hexagonal Si₄TiV in P6₄22, #181 (temperature: 1600) was studied in PET-MAD, where its spread in axial thermal expansivity (largest minus smallest) from 300 to 1600 K, by molecular dynamics with a foundation-model potential equals 4.1 ppm/°C.